First-principles data

| Crystal | Symmetry | System | Theory | Remark | Result | expt. |
|---|---|---|---|---|---|---|
| monoclinic GeSiN$_2$O | Cm, monoclinic | neutral Si vacancy, 30-site supercell | PBE | - | total magnetic moment per cell 4 μ_B | - |
| trigonal InGa$_3$Te$_2$S$_2$ | P3m1, trigonal | As substituting for Te (site 2 of 2), 1 of 8 replaced | revPBE+D3(BJ) | doubtful | total magnetic moment per cell 0.001 μ_B; highest spin moment of any atom 0.000 μ_B | - |
| SrC$_2$-I | - | neutral C vacancy, C-rich limit, 48-atom supercell | r2SCAN | doubtful | formation energy 3.33 eV | - |
| C15 Be$_2$Cu | - | Ni substituting for Cu, 1 of 8 replaced | revPBE | - | energy of substitution -0.67 eV | - |
| orthorhombic TaW$_3$Si$_8$(010) surface | Cmmm, orthorhombic | 3.9 Å thin film | LDA | - | near-Fermi-level density of states (DOS, window half-width ≈ 0.2 eV) 0.975 states/eV per atom | - |
| hexagonal NbB$_2$(10$\bar{1}$1) surface | - | 8.3 Å thin film | PBEsol | - | work function φ 4.37 eV | NbB2 (P6/mmm): work function 4.07 eV (298 K) |
| rhombohedral ordered Zr$_{0.5}$Ti$_{0.5}$N | R$\bar{3}$m, rhombohedral | neutral native N interstitial, 28-atom cell, chemical potentials of the pure elements | PBEsol | - | formation energy 3.66 eV | - |
| monoclinic In$_2$GaAlN$_4$ | Pm, monoclinic | neutral Ga vacancy, 32-site supercell | PBE | - | mean outward relaxation of the nearest neighbours around the defect 0.257 Å; maximum atomic displacement in the host lattice 0.289 Å | - |